Formula & Symmetry & Case & Method & Remark & Result \\
\hline
Ti2Sb2O & #123 & - & DFT (r2SCAN) & - & formation energy per atom -1.26 eV/atom \\
W3Ni2N & P4132 & - & DFT (r2SCAN) & - & magnetic moment 0.00 μ_B/atom \\
Zr4N5 (001) surface & #87 & - & DFT (r2SCAN) & - & surface energy per unit area 1.26 J m⁻² \\
BaCu2SiTe2Se2 & #152 & - & r2SCAN+rVV10 & - & formation energy per atom -0.73 eV/atom \\
CuBSe2 & #115 & - & r2SCAN+rVV10 & - & rigidity modulus 51 GPa; E 130 GPa \\
ZrIr2Pd2 & #65 & - & DFT (r2SCAN) & - & crystal density 14.73 g/cm^3; energy of cohesion 6.27 eV/atom; electronic density of states at the Fermi level N(EF) 0.54 per eV per atom \\
In5Ga2N7 & P21 & - & DFT (r2SCAN) & - & high-frequency dielectric constant ε∞ (r2SCAN) 7.60 \\
Bi2O3 & #86 & - & G0W0@r2SCAN (with r2SCAN's spin-orbit coupling added) & - & calculated direct QP gap (G₀W₀+SOC) 2.83 eV; calculated difference between the direct and fundamental band gaps (G0W0+SOC) 0.29 eV \\
Hf5TiC4 & C2/m & - & DFT (r2SCAN) & - & magnetic moment 0.00 μ_B/atom \\
PdTi9O20 & #82 & - & DFT (r2SCAN) & - & formation energy per atom -3.00 eV/atom \\
Ti4SnO10 & #2 & - & DFT (r2SCAN) & - & rigidity modulus 103 GPa; E 264 GPa \\
PdBi2 & I4/mmm & - & r2SCAN+rVV10 & - & magnetic moment 0.00 μ_B/atom \\
La2Ru2Sn & C2/c & (11-1) surface & DFT (r2SCAN) & on (11−1), with the saddle 0.24 eV below the gas & kinetic barrier to dissociative adsorption of N2 gas with the r2SCAN meta-GGA 0.00 eV \\
TaNi2Cu & C2/m & (001) surface & RPBE & on (001), nearest to Cu & Ea(H2O(g) dissociative adsorption, RPBE) 1.13 eV; H2O dissociation TS energy (RPBE) 1.13 eV; final-state energy EFS for H2O dissociation (adjacent fragments, RPBE) 0.52 eV \\
YBiO2Cl2 (102) surface & #25 & - & DFT (r2SCAN) & - & surface energy per unit area 0.28 J m⁻² \\
TaW2C3 & #189 & - & DFT (r2SCAN) & - & compression modulus 367 GPa \\
CaY2Te4 (010) surface & #62 & - & r2SCAN+rVV10 & - & surface energy per unit area 0.49 J m⁻² \\
KMgP & #129 & - & DFT (r2SCAN) & - & crystal density 2.09 g/cm^3; energy above the convex hull of competing phases -167 meV atom⁻¹; energy of cohesion 2.79 eV/atom \\
Na2Sr3LaCuZn4Si5 & #186 & - & r2SCAN+rVV10 & - & compression modulus 50 GPa \\
MgSn5Si4Te12 & #149 & interstitial H & r2SCAN+rVV10, against HSE06's band edges & - & H⁺ interstitial formation energy at the valence band edge 1.78 eV \\
Cs6NaPb5Br18 (01-1) surface & #2 & - & r2SCAN+rVV10 & perhaps lowered by a distortion & surface energy per unit area 0.26 J m⁻² \\
LiSmSi & #129 & - & vdW-DF-cx & - & formation energy per atom -0.55 eV/atom \\
ordered BaGe2.5Si1.5O9 & #174 & - & hybrid DFT (HSE06) & - & calculated lowest direct bandgap 5.48 eV; calculated Eg (with SOC) 5.28 eV \\
Ge(SeO3)(TeO3) & #198 & - & r2SCAN+rVV10 & - & rigidity modulus 41 GPa; E 101 GPa \\